Calculated properties

We ran TASK on Mg on In's site near the interface of amorphous HfO2 on amorphous In2O3 (3.0 Å into the amorphous In2O3 from interface 1) (remark: one site in one model; shallow levels aren't counted; includes a wider rearrangement of the stack) and found that its most stable defect charge state with the Fermi energy at the amorphous In2O3 valence-band edge is 1 e and its defect charge state with the Fermi level at the conduction band edge of amorphous In2O3 is -1 e.